{"compound": "InGaZnO4", "space_group": "P2/m", "system": "tungsten–vacancy defect pair (WIn–VGa), Ga and Zn ordered in rows, charge +1, spin 1/2, on the In site with 6 O at a mean 2.19 Å, about C1 symmetry, nucleus: Zn with 4 O at 1.95 to 2.00 Å, 1.96 Å from the atom with the most spin", "method": "DD-PBE0 on HSE06 geometries", "remark": "not fully relaxed; the isotropic part lacks core polarization", "isotropic hyperfine coupling constant of ⁶⁷Zn [MHz]": -18.3, "b(⁶⁷Zn) (hyperfine convention A∥ = a + 2b) [MHz]": -2.02}
{"compound": "wurtzite ZnO", "space_group": "P63mc", "system": "copper incorporated on the zinc sublattice (CuZn), charge 0, spin 1/2, about Cs symmetry, nucleus: Zn with 4 O at 1.96 to 1.99 Å, 3.17 Å from the atom with the most spin", "method": "PBEsol on HSE06 geometries", "remark": "not a gapped ground state in this method; its structure isn't quite that of the measured centre; the isotropic part lacks core polarization", "isotropic hyperfine coupling constant of ⁶⁷Zn [MHz]": -2.14, "b(⁶⁷Zn) (hyperfine convention A∥ = a + 2b) [MHz]": -0.71}